Calculated properties

## rhombohedral AgBiSe2 (R-3m)
DFT-PBE results
ρ_calc: 7.80 g/cm³
energy above the convex hull of competing phases: 15 meV/atom
atomisation energy per atom: 2.84 eV per atom
measured: AgBiSe2 (P-3m1): density = 7.95 g/cm³ (300 K, X-ray density)

## orthorhombic CuGeO3 (Pnma), bands: r2scan
constrained RPA (on r2SCAN's bands without spin) results
on-site Coulomb repulsion U in the frontier d bands from constrained RPA: 3.1 eV
correlation strength U/W of the frontier d bands from constrained RPA: 1.85
interionic electron-transfer cost normalised to the hopping-induced spread of the orbitals: 2.01

## triclinic Ca2Fe3O7 (P-1)
r2SCAN+U results
magnetization M: 0.00 μB/atom

## monoclinic InIBr2 (C2/m)
optB86b-vdW results
ρ_calc: 4.19 g/cm³
energy above the convex hull of competing phases: 78 meV/atom

## orthorhombic TiVO4 (Cmmm)
r2SCAN+U results
ρ_calc: 4.45 g/cm³
energy above the convex hull of competing phases: 20 meV/atom

## rhombohedral Ba3Pb4Te5Se2 (R3m)
r2SCAN+rVV10 results
ρ_calc: 6.71 g/cm³
energy above the convex hull of competing phases: 28 meV/atom
atomisation energy per atom: 3.88 eV per atom

## hexagonal LiBaP (P-6m2)
LAK results
magnetization M: 0.00 μB/atom

## orthorhombic NaLi2P (Pmmn)
DFT-r2SCAN results
calculated direct band gap: 1.35 eV